Computed values

interstitial H in amorphous In2O3 by DD-PBE0 (remark: a learned potential made the glass; leaves out levels buried in the valence band) => standard deviation among sites of the filled Kohn-Sham level of hydrogen, charge state -1 0.15 eV